Simulation summary

Calculations on an O atom (neighbours In at 2.03 Å (which has 5 O), In at 2.10 Å (6 O), In at 2.10 Å (6 O)) in amorphous In-Ga-O with In:Ga = 3:1 (defect-free, quenched sample 4, 1 eV broadening, energy scale calibrated to ZnO's measured peak) with r2SCAN with a full core hole (remark: not checked against measurements; a learned potential made the glass) yield a peak cross-section of the O K-edge absorption (1st of 2 peaks) of 0.81 Mb and a peak cross-section of the O K-edge absorption (2nd of 2 peaks) of 0.96 Mb.